LAK on r2SCAN geometries gives an O atom (bonded to 4 Zn at 1.92 to 2.03 Å) in a-Ga-Zn-O (cation ratio Ga:Zn = 1:5) (defect-free quenched configuration #6) (remark: such values missed their lab check; a learned potential made the glass) a quadrupole coupling C_Q of ¹⁷O of -0.90 MHz.
HSE06 on r2SCAN geometries predicts that an O atom (bonded to 2 In and 1 Ga; 2.78 Å from the defect) at interstitial H (charge +1; as a hydroxyl; nearest metals Ga at 2.4 Å, In at 2.8 Å, Ga at 2.8 Å, In at 3.0 Å and Ga at 3.1 Å) in a-In-Ga-O (cation ratio In:Ga = 1:2) (remark: such values missed their lab check; a learned potential made the glass) has a quadrupole coupling C_Q of ¹⁷O of 6.18 MHz.